- bare Ru(0001), reaction Hf(NMe2)4 → C8H23HfN4* + H* (by C-H scission; Hf(NMe2)4 = tetrakis(dimethylamido)hafnium) at a full inhibitor layer of N,N-dimethylaniline (bound by PhNMe2 → C8H10N* + ½ H2; 1.9 per nm²), 1.57 nm² cell, gas at 10 Pa: transition-state theory on rev-vdW-DF2//r²SCAN+rVV10 (remark: not checked against measurements; the inhibitors move aside, over an unknown barrier; with estimated vibrations) Arrhenius activation energy for reaction from the adsorbed state (250 °C) 1.34 eV, log10 of the rate constant from the adsorbed state in s⁻¹ at 250 °C -4.3, log10(k<sub>rev</sub>/s⁻¹) at 250 °C 8.4, log10 γ (γ = reaction probability per collision) at 250 °C -17.1
- clean W(110), reaction EtOH → OEt* + H* (by O-H scission; EtOH = ethanol), 1.13 nm² cell: r²SCAN+rVV10 d<sub>TS</sub>(O–H) of the bond cleaved in the reaction 1.18 angstrom, lower bound on the magnitude of the imaginary vibrational frequency at the transition state 1200 cm⁻¹, zero-point energy correction to the transition-state energy relative to the separated reactants -0.15 eV
- SiHN(C(CH<sub>3</sub>)(NCH<sub>3</sub>))(CH<sub>3</sub>)(a) fragmentation to SiN(C(CH<sub>3</sub>)(NCH<sub>3</sub>))(CH<sub>3</sub>)(a) + H(a) on (111)-oriented CoSi<sub>2</sub> with a terminating layer of Si: harmonic transition-state theory on rev-vdW-DF2 (remark: this method missed its lab check on barriers) log10(k<sub>f</sub>/s⁻¹) at 200 °C 2.8, log10(k<sub>f</sub>/s⁻¹) at 300 °C 4.7, log10(k<sub>f</sub>/s⁻¹) at 400 °C 6.0, log10(k<sub>rev</sub>/s⁻¹) at 300 °C, per site at unit coverages 1.1
- a-Si<sub>3</sub>N<sub>4</sub> slab terminated by NH<sub>2</sub> (4.3 nm⁻²) and NH (4.3 nm⁻²), reaction [C2F3O2]* + Mo(CO)6 → [C2F3O2]Mo(CO)5* + CO at a full inhibitor layer of CF3COOH (bound by CF3COOH + NH2* → C2O2F3* + NH3; 3.4 per nm²), 1.16 nm² cell: r²SCAN+rVV10 (remark: one patch of a glass that a learned potential made; the slab has a lower form) Bader charge on the reacting O atom in the transition state -1.20 e, Bader charge on the reacting Mo atom in the transition state 1.46 e, Bader charge on the reacting C atom in the transition state 1.15 e
- CN adsorbed on δ-Ni<sub>2</sub>Si(100) (b < a < c setting) with Ni termination: optB88-vdW//rev-vdW-DF2 (remark: the same calculation in rev-vdW-DF2 missed its lab check) formation energy (gas-phase references: CH<sub>4</sub>, NH<sub>3</sub>, H<sub>2</sub>) 1.88 eV
- adsorbed MoF<sub>5</sub> on Si-terminated tetragonal MoSi<sub>2</sub>(112): optB88-vdW//rev-vdW-DF2 (remark: the same calculation in rev-vdW-DF2 missed its lab check on binding energies) adsorption free energy in the harmonic approximation at 200 °C and 10 Pa -1.44 eV, adsorption free energy in the harmonic approximation at 300 °C and 10 Pa -1.15 eV, adsorption free energy in the harmonic approximation at 400 °C and 10 Pa -0.87 eV
- H-transfer step from adsorbed CH<sub>2</sub>CHCHC to the Ir(111) surface, CH<sub>2</sub>CHCHC* → CHCHCHC* + H*: harmonic transition-state theory on r²SCAN+rVV10//rev-vdW-DF2 (remark: the same calculation in rev-vdW-DF2 missed its lab check on barriers) log10(k<sub>f</sub>/s⁻¹) at 200 °C 9.6, log10(k<sub>f</sub>/s⁻¹) at 300 °C 10.1, log10(k<sub>f</sub>/s⁻¹) at 400 °C 10.6, log10(k<sub>rev</sub>/s⁻¹) at 300 °C, per site at unit coverages 7.9
- electron-impact fragmentation of CF<sub>3</sub>OH gas into the cation CF<sub>2</sub>OH⁺ and the atomic anion F⁻, parent molecule: trifluoromethanol: r²SCAN-D4//ωB97X-D3(BJ) (remark: not checked against measurements) 0 K thermochemical threshold energy 9.89 eV
- low-density non-crystalline InGaZnO<sub>4</sub> (mass density 5.24 g/cm³), O atom (neighbours Ga at 1.87 Å (which has 4 O), In at 2.02 Å (4 O), Zn at 2.17 Å (4 O); 1.84 Å from the defect) at an O vacancy (charge +2; the missing O was bonded to 1 In, 2 Ga and 1 Zn; nearest metals Ga at 1.9 Å, Ga at 2.0 Å, Zn at 2.1 Å, In at 2.5 Å and Zn at 3.7 Å): HSE06 on r²SCAN geometries (remark: such values missed their lab check; a learned potential made the glass; includes a lasting rearrangement of the glass; the sign means little, as η is near 1) oxygen-17 quadrupolar coupling C_Q 5.79 MHz, EFG tensor asymmetry 0.96
- amorphous In-Ga-O with In:Ga = 1:1, Ga atom (bonded to 4 O at 1.84 to 1.90 Å), defect-free, quenched sample 4: DFT-r2SCAN (remark: such values missed their lab check; a learned potential made the glass; the sign means little, as η is near 1) ⁷¹Ga C_Q 6.9 MHz, EFG tensor asymmetry 0.92
- a free-standing (001) film of 3 cation layers cut from polar orthorhombic (Pca21) HfO2, polar axis c, with 1 × (OH⁻ added on the positive face and H⁺ added on the negative face) per 26 Å² cell: HSE06 on r²SCAN+rVV10 geometries (remark: not checked against measurements; sensitive to the arrangement of H; the k-mesh can miss a band edge) electron affinity from the bulk CBM at the positive polar surface 1.53 eV, bulk-referenced electron affinity (negative polarization face) 1.79 eV
- amorphous In-Zn-O with In:Zn = 1:3, In atom (with a share of the trapped electrons; neighbours O at 2.12, 2.15 and 2.16 Å; nearest metal Zn at 3.12 Å; 3.01 Å from the defect) at interstitial H (charge -1; as a hydroxyl; nearest metals Zn at 2.6 Å, In at 2.7 Å, In at 2.8 Å, Zn at 2.9 Å and Zn at 2.9 Å): LAK on r²SCAN geometries (remark: such values missed their lab check, which had only other elements; a learned potential made the glass; it may ionize in a larger cell; metals trap two of the electrons, and in HSE06 such forms are almost never as stable as charge +1) ¹¹⁵In quadrupole coupling C_Q (eQV_zz/h) 221 MHz, EFG tensor asymmetry 0.67